DFT results

formula & symmetry & system & method & remark & result \\
\hline
tetragonal TiNi6Pb & P4/mmm & - & HSE06 & - & DOS within ~0.2 eV of EF 0.181 states/eV per atom; isotropic shear modulus μ (Hill approximation) 85.09 GPa; VRH Young's modulus 220.8 GPa; second-order elastic constant C11 273.6 GPa; second-order elastic constant C12 136.5 GPa; second-order elastic constant C13 138.8 GPa \\
tetragonal Ni4IrPdGe2 & P-4m2 & - & HSE03 & - & DOS within ~0.2 eV of EF 0.667 states/eV per atom \\
tetragonal VNb5Sn2 & P-4m2 & - & r2SCAN & - & DOS within ~0.2 eV of EF 1.410 states/eV per atom \\
Hf2GaC & R3m & at 8 GPa & AM05 & doubtful: the average over energy may be far from the value at the Fermi level itself, and can even change the other way & DOS within ~0.2 eV of EF 0.281 states/eV per atom \\
YNiIn & P-62m & +2% biaxial strain in the (10-10) plane & OFR2 & - & DOS within ~0.2 eV of EF 0.807 states/eV per atom \\
tetragonal Ru2NiPdSi2 & P4/mmm & - & LAK & - & DOS within ~0.2 eV of EF 0.705 states/eV per atom \\
Sr2Cu2CdO2Se2 & I4/mmm & on the lattice of Sr2Cu2ZnO2Se2 & GAM & - & DOS within ~0.2 eV of EF 0.019 states/eV per atom \\
Ti3SSe2Te3 & P3m1 & - & rMS-RPBEl & - & DOS within ~0.2 eV of EF 0.381 states/eV per atom \\
hexagonal Mg4Pt2GaSn & P-6m2 & -0.5% strain applied along the [1-100] axis & PBEsol & - & DOS within ~0.2 eV of EF 0.182 states/eV per atom; strain energy Es 0.151 meV atom⁻¹; uniaxial stress (tension positive) -0.579 GPa \\
monoclinic AuAg2Bi4 & C2/m & fixed AuAg2Sn4 cell & HSE06 & - & DOS within ~0.2 eV of EF 0.309 states/eV per atom \\
LaNiSi & I41md & - & HISS & - & DOS within ~0.2 eV of EF 0.507 states/eV per atom \\
cubic Mo6SnPb & Pm-3 & - & PBEsol & - & DOS within ~0.2 eV of EF 0.587 states/eV per atom \\
tetragonal Al3BiTe2 & I4/mmm & - & AM05 & - & DOS within ~0.2 eV of EF 0.319 states/eV per atom \\
hexagonal Ba6AlBiSb & P-6 & - & WC & - & DOS within ~0.2 eV of EF 0.998 states/eV per atom \\
Hf3Pt2NiAl3 & P-62m & - & r2SCAN+SOC & - & DOS within ~0.2 eV of EF 0.255 states/eV per atom \\
SnGe3C6 & Imm2 & - & GFN1-xTB (tight binding) & - & DOS within ~0.2 eV of EF 0.145 states/eV per atom \\
hexagonal Ge & P6_3/mmc & - & SCAN & - & DOS within ~0.2 eV of EF 0.421 states/eV per atom; average electron speed at the Fermi level 13.31 10⁵ m/s \\
hexagonal ordered ZrSb0.5P0.5 & P6_3/mmc & - & LDA & - & DOS within ~0.2 eV of EF 0.260 states/eV per atom \\
hexagonal CeRhIn & P-62m & (0001) plane strained biaxially by +1.5% & SOGGA11 & - & DOS within ~0.2 eV of EF 1.458 states/eV per atom; strain energy Es 2.293 meV atom⁻¹; mean biaxial stress (tension positive) 1.503 GPa \\
tetragonal Ag2Zn5Al & I4/mmm & I4mm symmetry prior to optimization & r2SCAN-L & - & DOS within ~0.2 eV of EF 0.312 states/eV per atom \\
YIrIn & C2/m & - & LDA & - & DOS within ~0.2 eV of EF 0.508 states/eV per atom \\
orthorhombic HfTa2C & Cmmm & - & rSCAN & - & DOS within ~0.2 eV of EF 0.486 states/eV per atom; average electron speed at the Fermi level 4.568 10⁵ m/s \\
tetragonal La5OsSe4 & I4/m & - & LDA & - & DOS within ~0.2 eV of EF 0.871 states/eV per atom \\
HfMnCrO6 & P312 & - & r2SCAN & doubtful & DOS within ~0.2 eV of EF 0.393 states/eV per atom \\